First-principles data

At the r2SCAN meta-GGA level, rhombohedral Be3Cd2Zn2Te7 in R3m shows an average volume per atom of 27.8 Å³/atom.